First-principles data

* SiH₂Cl₂* scission to SiHCl₂* + H* on Si-terminated PtSi (011) (axis convention b < a < c) precovered by 6.3 Cl nm⁻², in-plane cell area 1.58 nm²: optB88-vdW//rev-vdW-DF2 (remark: not checked against measurements; the surface itself rearranges) ΔE of reaction with adsorbates at infinite separation 0.20 eV
* distorted cubic TaN(100) without adsorbates, N atom (bonded to 2 C and Sn, and to Ta of the surface; one of 2 alike) of intact adsorbed Sn(NMe2)4, 0.65 nm⁻² coverage: r2SCAN on r2SCAN+rVV10 geometries (remark: the thin slab distorts; the surface is metastable, as it has a lower form; at best metastable, as a reacted form is lower) Bader charge on N in the ground state -1.23 e, final-state partial charge on N from Bader analysis, including the charge of the core hole -1.19 e, adsorbate's uptake of Bader electrons in response to core ionisation (overstates the charge transfer) 0.66, range of initial-state N 1s core-level shifts among like atoms (max − min) 0.05 eV
* N₃Ta₄ (I4/mmm, #139), H at a vacancy trap on the N sublattice, lowest-energy N site, H coordinated to 6 Ta: r2SCAN meta-GGA (remark: not checked against measurements; a site further from the vacancy may bind it more) vacancy trapping energy of interstitial hydrogen neglecting zero-point energy (positive when trapping is favorable) 0.08 eV, vacancy trapping energy of interstitial hydrogen with zero-point correction (positive when trapping is favorable) 0.03 eV
* beta-trisilicon tetranitride, Ag atom occupying a Si lattice site, charge state +1, S = 2, approximately Cs symmetry: r2SCAN on HSE06 geometries (remark: the ground state is unsure) total spin population on the Ag atoms 0.66 electrons, total spin population on the N atoms 3.32 electrons, total spin population on the Si atoms 0.03 electrons
* gas-phase ligand exchange Mo((CH3)3CN)2Cl2 + AlH3 → MoH((CH3)3CN)2Cl + AlH2Cl: PBE0-D3(BJ)//ωB97X-D3(BJ) (remark: not checked against measurements) ΔH_TS (298 K, singlet, step 2 of 2, vs. separated reactants) -107.5 kJ/mol
* N-substituted o-HfO₂ (Pca2₁, polar) with N on 3.12% of anion sites and compensating vacancies on 1.56% of O sites, (111) film at -2% biaxial strain, Hf32O61N2 cell, lowest unconstrained path found for polarization reversal in 32 formula units: r2SCAN+rVV10 (remark: not checked against measurements) ΔE_sw (switching barrier) 43.0 meV per formula unit
* diamond cubic Si (Fd-3m), Ge on Si's site next to N on Si's site, net spin 0 μB at charge +1 and 1 μB at charge 0: HSE06 + one-dimensional multiphonon theory (remark: the carrier changes its orbital on the way; such values missed their lab check badly, and real capture can be far faster) hole trapping cross-section at room temperature, direct multiphonon mechanism, trap charge 0 before capture 5.5e-15 cm², hole trapping cross-section at 150 K, direct multiphonon mechanism, trap charge 0 before capture 4.6e-15 cm², hole trapping cross-section at 450 K, direct multiphonon mechanism, trap charge 0 before capture 6e-15 cm², hole trapping coefficient at room temperature via direct multiphonon emission, trap charge state 0 prior to capture 8.6e-08 cm³/s, local Arrhenius activation energy of the cross-section for capturing a hole at charge 0, near 300 K 0.01 eV
* rhombohedral perovskite lanthanum aluminum oxide, N atom occupying an O lattice site, spin-polarized, total moment 1 μB at charge state +2 and 2 μB at charge state +1, not the lowest-energy structure but a metastable one at charge state +1: HISS (remark: one charge is never the lowest (negative U); such values missed their lab check) Franck-Condon photoionization energy for electron release from charge +1 2.50 eV, vertical emission energy for radiative hole capture at charge state +1 3.66 eV
* second transition state in the aqueous cleavage of the Ge-O bond of Ge(OH)3-OSiH3 (a cluster model of SiGe's oxide) by acid hydrolysis with H3O⁺, 1 further explicit water, etchant at 1 mol/L, associative path; at this point: H transfer: B3LYP-D4/C-PCM length of the Ge–O bond to the leaving group 1.903 Å, absolute value of the imaginary frequency 426 cm^-1
* amorphous indium-zinc oxide (1:3 In:Zn), In atom (bonded to 6 O; 2.30 Å from the defect) at an O vacancy (charge +2; the missing O was bonded to 1 In and 3 Zn; nearest metals Zn at 2.3 Å, In at 2.3 Å, Zn at 2.6 Å, Zn at 2.7 Å and Zn at 2.7 Å): LAK on r2SCAN geometries (remark: such values missed their lab check, which had only other elements; a learned potential made the glass) ¹¹⁵In quadrupolar coupling constant C_Q 100 MHz
* dried amorphous SiO2, with strained, exposed Si and 1.4 free OH per nm², N atom (bonded to 2 C and Si) of intact adsorbed SiH2(NEt2)2, coverage 0.69 per nm²: r2SCAN+rVV10 (remark: one small patch, and a learned potential made the glass; the surface is metastable, as it has a lower form; at best metastable, as a reacted form is lower) N-C bond distance 1.47 Å, N-Si bond distance 1.70 Å, Δz above the uppermost heavy atom of the adsorbate-free surface 1.4 Å
* monoclinic (P21/c) ZrO2 with Y on 3.12% of the cation sites and Cl on 1.56% of the anion sites, stress-free, one quasi-random Zr31YO63Cl cell: DFT (PBEsol) (remark: not checked against measurements) ΔE relative to the polar Pca2_1 phase -54.6 meV per formula unit